We ran r2SCAN+U on La2MgMoO6 (space group P21/c) and found that its modulus of elasticity in shear is 72 GPa and its Young modulus is 186 GPa. When NaTlCd2Te4 (space group I-42m, tetragonal) is calculated with r2SCAN+rVV10, the mean atomic volume is 36.7 A^3/atom. When HgFe16Ge7O32 (space group Cm) is calculated with r2SCAN+U (remark: the magnetic order is undecided), the net spin moment is 0.00 μ_B/atom. When LiZr3Ga2N (space group Fd-3m, cubic) is calculated with r2SCAN meta-GGA, the modulus of elasticity in shear is 81 GPa and the Young modulus is 198 GPa. We ran r2SCAN meta-GGA on LiBTeO5 (space group P21/c, monoclinic) and found that its modulus of elasticity in shear is 87 GPa and its Young modulus is 215 GPa. We ran r2SCAN+rVV10 on Y6Mg3O2N2Se6F2 (space group P-1, triclinic) and found that its bulk modulus B is 92 GPa. When scheelite-type KTcO4 is calculated with HSE06 hybrid DFT, the theoretical bandgap energy is 4.72 eV. When NbFeRuAl (space group F-43m, cubic) is calculated with r2SCAN meta-GGA, the net spin moment is 0.00 μ_B/atom.